Simulation summary

formula & symmetry & method & result \\
\hline
Ta4MoOSe9 & R3m & r²SCAN+rVV10 & oxygen site moment -0.10 μB \\
CuNiF$_{4}$ & No. 65 & r²SCAN+U & copper site moment -0.82 μB; nickel site moment 1.74 μB \\
La$_{2}$Ni$_{9}$Sb & No. 65 & r2SCAN meta-GGA & lanthanum site moment -0.03 μB \\
Y$_{6}$MnAs$_{2}$ & No. 189 & r²SCAN+rVV10 & manganese site moment -3.74 μB \\
Tl2Mn2SnS6 & C2/m & r2SCAN meta-GGA & manganese site moment 3.81 μB; tin site moment 0.04 μB \\
CoNi2Zn3 & Cmmm & r2SCAN meta-GGA & cobalt site moment 1.60 μB \\
Na15Pb4 & I-43d & r2SCAN meta-GGA & lead site moment 0.08 μB \\
Ni$_{3}$VTe$_{4}$ & No. 215 & r2SCAN meta-GGA & nickel site moment 0.38 μB; vanadium site moment 1.01 μB \\
RbPuGeSe$_{4}$ & No. 2 & r²SCAN+rVV10 & plutonium site moment 4.86 μB \\
VMnCoPt & No. 47 & r2SCAN meta-GGA & vanadium site moment -1.88 μB; manganese site moment 3.45 μB; cobalt site moment 1.55 μB; platinum site moment 0.05 μB \\
GdGeSbO$_{6}$ & No. 149 & r2SCAN meta-GGA & gadolinium site moment 6.88 μB \\
Cr$_{2}$SeSBr$_{2}$ & No. 25 & r²SCAN+rVV10 & selenium site moment -0.13 μB; sulfur site moment -0.13 μB \\
ScZr$_{2}$Zn & No. 99 & r2SCAN meta-GGA & scandium site moment 0.14 μB \\
RaEuBr$_{4}$ & No. 15 & r²SCAN+rVV10 & europium site moment 6.91 μB \\
Ti8CoAg3 & P4/mmm & r2SCAN meta-GGA & cobalt site moment 1.19 μB \\
MoCrRuPt & No. 47 & r2SCAN meta-GGA & molybdenum site moment -0.65 μB; chromium site moment 2.47 μB; ruthenium site moment -0.17 μB; platinum site moment -0.06 μB \\